At the HSE06 hybrid DFT level, Cr substituting for Se in free-standing monolayer 2H-WSe2 shows a most stable charge state for EF at midgap of 0.00 e, a q_max (stable charge states) of 1 e and a q_min (stable charge states) of -1 e.